monoclinic Ni5O3S5 (#8); HSE12s (remark: doubtful: it includes the strain energy of another functional's geometry); formation energy referenced to the C2/m phases of Ni5O8 and Ni5S8 311.4 meV per atom